Computed values

[r2SCAN meta-GGA] ZrO2 in the tetragonal P42/nmc phase with 1.56% anion-site C substitution and compensating vacancies on 1.56% of the O sites, relaxed lattice, Zr32CO62 simulation cell (remark: the same calculation in r2SCAN+rVV10 missed its lab check): mean static permittivity (at fixed strain) = 51.9, lowest principal static permittivity (at fixed strain) = 19.3, middle principal static permittivity (at fixed strain) = 66.7, highest principal static permittivity (at fixed strain) = 69.7
[r2SCAN+rVV10] polar orthorhombic (Pca21) Hf0.5Zr0.5O2 with Sr on 3.12% of the cation sites and Ta on 6.25% of the cation sites, stress-free, one quasi-random Zr15Hf14Ta2SrO64 cell: mean static permittivity (at fixed strain) = 23.7, static permittivity along the long axis a (at fixed strain) = 20.8, static permittivity along b (at fixed strain) = 25.9, static permittivity along the polar axis c (at fixed strain) = 24.4
[DFT (PBEsol)] monoclinic (P21/c) ZrO2 where Sc occupies 6.25% of the cation sites and Cl occupies 3.12% of the anion sites, relaxed lattice parameters and positions (zero stress), one Zr30Sc2O62Cl2 SQS, no configurational averaging: mean static permittivity (at fixed strain) = 21.3, lowest principal static permittivity (at fixed strain) = 17.6, middle principal static permittivity (at fixed strain) = 22.4, highest principal static permittivity (at fixed strain) = 23.8
[DFT (PBEsol)] perovskite BaZrO3 with 1 Y and 1 Ta both substituting for Zr per 8 formula units, lowest-energy arrangement found, stress-free, space group P4/m, pseudocubic axes with a ≤ b ≤ c, single domain at 0 K, clamped strain (remark: the same calculation in r2SCAN+rVV10 missed its lab check; its force constants are noisier than usual): mean static permittivity = 70.1, static permittivity along a = 80.8, static permittivity along b = 80.8, static permittivity along c = 48.7
[r2SCAN meta-GGA] monoclinic HfO2 (P21/c) alloyed with Sr and W at 6.25% and 6.25% of the metal sites, respectively, relaxed lattice parameters and positions (zero stress), one Hf28Sr2W2O64 SQS, no configurational averaging: mean static permittivity (at fixed strain) = 20.0, lowest principal static permittivity (at fixed strain) = 16.2, middle principal static permittivity (at fixed strain) = 21.1, highest principal static permittivity (at fixed strain) = 22.9
[HSE06 hybrid DFT] polar o-ZrO2 co-doped on the cation sublattice with Sr (6.25%) and W (6.25%), relaxed lattice parameters and positions (zero stress), one Zr28Sr2W2O64 SQS, no configurational averaging: mean static permittivity (at fixed strain) = 29.7, static permittivity along the long axis a (at fixed strain) = 22.4, static permittivity along b (at fixed strain) = 31.2, static permittivity along the polar axis c (at fixed strain) = 35.5
[DFT-LDA] Ruddlesden-Popper Sr5Ti4O13 with 1 Hf for Ti in 2 formula units, stress-free, space group C2, the ideal Ruddlesden-Popper cell's axes a ≤ b, single domain at 0 K and fixed strain (remark: the same calculation in r2SCAN+rVV10 missed its lab check; a very soft mode makes the permittivity uncertain along one axis; functionals disagree on whether it's polar): mean static permittivity = 166, static permittivity along a = 222, static permittivity along b = 229, static permittivity along c = 47.1
[r2SCAN meta-GGA] tetragonal (P42/nmc) phase of Hf0.25Zr0.75O2 doped with Y on 6.25% of cation sites, with 1.56% of the O sites vacant for charge compensation, relaxed lattice parameters and positions (zero stress), one Zr23Hf7Y2O63 SQS, no configurational averaging (remark: the same calculation in r2SCAN+rVV10 missed its lab check): mean static permittivity (at fixed strain) = 55.7, lowest principal static permittivity (at fixed strain) = 20.7, middle principal static permittivity (at fixed strain) = 64.5, highest principal static permittivity (at fixed strain) = 81.8
[r2SCAN+rVV10] polar o-HfO2 co-doped on the cation sublattice with Y (3.12%) and P (3.12%), relaxed lattice parameters and positions (zero stress), one Hf30YPO64 SQS, no configurational averaging: mean static permittivity (at fixed strain) = 21.3, static permittivity along the long axis a (at fixed strain) = 18.7, static permittivity along b (at fixed strain) = 22.6, static permittivity along the polar axis c (at fixed strain) = 22.7
[DFT (PBEsol)] HfO2 (tetragonal, P42/nmc) with 3.12% of the anions replaced by Se, relaxed lattice, Hf32O62Se2 simulation cell (remark: the same calculation in r2SCAN+rVV10 missed its lab check; the tetragonal cell is distorted, and is tetragonal only on average): mean static permittivity (at fixed strain) = 28.5, lowest principal static permittivity (at fixed strain) = 20.4, middle principal static permittivity (at fixed strain) = 30.6, highest principal static permittivity (at fixed strain) = 34.5
[DFT (PBEsol)] monoclinic ZrO2 (P21/c) alloyed with Al and V at 3.12% and 3.12% of the metal sites, respectively, relaxed lattice parameters and positions (zero stress), one Zr30AlVO64 SQS, no configurational averaging: mean static permittivity (at fixed strain) = 21.6, lowest principal static permittivity (at fixed strain) = 17.6, middle principal static permittivity (at fixed strain) = 22.5, highest principal static permittivity (at fixed strain) = 24.6
[HSE06 hybrid DFT] La,Cl-codoped polar orthorhombic Hf0.5Zr0.5O2 (Pca2₁) with La on 6.25% of cation sites and Cl on 3.12% of anion sites, relaxed lattice parameters and positions (zero stress), one Hf15Zr15La2O62Cl2 SQS, no configurational averaging: mean static permittivity (at fixed strain) = 24.1, static permittivity along the long axis a (at fixed strain) = 21.3, static permittivity along b (at fixed strain) = 25.0, static permittivity along the polar axis c (at fixed strain) = 26.2
[HSE06 hybrid DFT] polar orthorhombic (Pca21) Hf0.5Zr0.5O2 with Al on 6.25% of the cation sites and H on 3.12% of the anion sites, stress-free, one quasi-random Hf15Zr15Al2O62H2 cell: mean static permittivity (at fixed strain) = 23.1, static permittivity along the long axis a (at fixed strain) = 19.3, static permittivity along b (at fixed strain) = 24.8, static permittivity along the polar axis c (at fixed strain) = 25.2
[HSE06 hybrid DFT] monoclinic P21/c phase of ZrO2 with 6.25% of its cations replaced by Al, one adjacent cation plane after another along the c axis of the polar phase, and 1.56% of its O atoms removed for charge neutrality, relaxed lattice, Zr30Al2O63 simulation cell: mean static permittivity (at fixed strain) = 18.7, lowest principal static permittivity (at fixed strain) = 16.3, middle principal static permittivity (at fixed strain) = 18.9, highest principal static permittivity (at fixed strain) = 20.9
[DFT (PBEsol)] NaTaO3 perovskite, (110) film at +2% biaxial strain, space group Pna21, pseudocubic axes a ≤ b, single domain at 0 K and fixed strain (remark: the same calculation in r2SCAN+rVV10 missed its lab check; functionals disagree on how polar it is; the cell is polar, so this may be a frozen ferroelectric's response; the soft mode is very sensitive to the pseudopotentials): mean static permittivity = 162, static permittivity normal to the film = 128, static permittivity along a = 169, static permittivity along b = 169, static permittivity along c = 147
[DFT-LDA] monoclinic ZrO2 (P21/c) alloyed with La and V at 9.38% and 9.38% of the metal sites, respectively, relaxed lattice parameters and positions (zero stress), one Zr26La3V3O64 SQS, no configurational averaging: mean static permittivity (at fixed strain) = 25.4, lowest principal static permittivity (at fixed strain) = 20.8, middle principal static permittivity (at fixed strain) = 26.7, highest principal static permittivity (at fixed strain) = 28.7
[r2SCAN+rVV10] polar orthorhombic (Pca21) Hf0.5Zr0.5O2 with Sc on 3.12% of the cation sites and H on 1.56% of the anion sites, stress-free, one quasi-random Zr16Hf15ScO63H cell: mean static permittivity (at fixed strain) = 22.7, static permittivity along the long axis a (at fixed strain) = 19.9, static permittivity along b (at fixed strain) = 24.3, static permittivity along the polar axis c (at fixed strain) = 24.0
[DFT (PBEsol)] monoclinic Hf0.5Zr0.5O2 (P21/c) alloyed with Sr and W at 3.12% and 3.12% of the metal sites, respectively, relaxed lattice parameters and positions (zero stress), one Hf15Zr15SrWO64 SQS, no configurational averaging: mean static permittivity (at fixed strain) = 20.3, lowest principal static permittivity (at fixed strain) = 16.5, middle principal static permittivity (at fixed strain) = 21.2, highest principal static permittivity (at fixed strain) = 23.2
[HSE06 hybrid DFT] Ti-substituted Hf0.25Zr0.75O2 with the tetragonal P42/nmc structure and an Ti cation fraction of 6.25%, relaxed lattice parameters and positions (zero stress), one Zr23Hf7Ti2O64 SQS, no configurational averaging (remark: the same calculation in r2SCAN+rVV10 missed its lab check; the cell is held, and may deform if free): mean static permittivity (at fixed strain) = 58.9, lowest principal static permittivity (at fixed strain) = 18.8, middle principal static permittivity (at fixed strain) = 67.9, highest principal static permittivity (at fixed strain) = 90.0
[r2SCAN+rVV10] tetragonal (P42/nmc) Hf0.5Zr0.5O2 with Ca on 3.12% of the cation sites, compensating vacancies on 1.56% of the O sites and uncompensated vacancies on 1.56% of the O sites, stress-free, one quasi-random Zr16Hf15CaO62 cell (remark: this method missed its lab check; functionals disagree widely): mean static permittivity (at fixed strain) = 56.1, lowest principal static permittivity (at fixed strain) = 19.9, middle principal static permittivity (at fixed strain) = 61.0, highest principal static permittivity (at fixed strain) = 87.5
[r2SCAN+rVV10] tetragonal P42/nmc phase of Hf0.5Zr0.5O2 with La (12.5% of cation sites) and Ti (6.25% of cation sites), charge-balanced by vacancies on 3.12% of the O sublattice, relaxed lattice parameters and positions (zero stress), one Hf13Zr13La4Ti2O62 SQS, no configurational averaging (remark: this method missed its lab check; the tetragonal cell is distorted, and is tetragonal only on average): mean static permittivity (at fixed strain) = 28.0, lowest principal static permittivity (at fixed strain) = 25.1, middle principal static permittivity (at fixed strain) = 27.8, highest principal static permittivity (at fixed strain) = 31.0
[DFT (PBEsol)] 8-formula-unit perovskite BaTiO3 supercell with 4 K for Ba and 4 Ta for Ti, one special quasirandom structure, stress-free, SG Cc, pseudocubic axes a ≤ b ≤ c, single domain, 0 K, clamped (remark: the same calculation in r2SCAN+rVV10 missed its lab check; the cell is polar, so this may be a frozen ferroelectric's response): mean static permittivity = 89.5, static permittivity along a = 125, static permittivity along b = 71.5, static permittivity along c = 71.5
[HSE06 hybrid DFT] La,H-codoped polar orthorhombic HfO2 (Pca2₁) with La on 6.25% of cation sites and H on 3.12% of anion sites, relaxed lattice parameters and positions (zero stress), one Hf30La2O62H2 SQS, no configurational averaging: mean static permittivity (at fixed strain) = 21.2, static permittivity along the long axis a (at fixed strain) = 18.7, static permittivity along b (at fixed strain) = 22.5, static permittivity along the polar axis c (at fixed strain) = 22.4